r²SCAN+D3(BJ)-ATM gives NbOIBr in P1 an energy relative to the composition-weighted average of NbOBr2 and NbOI2 in their C2 forms of 4.738 meV per atom.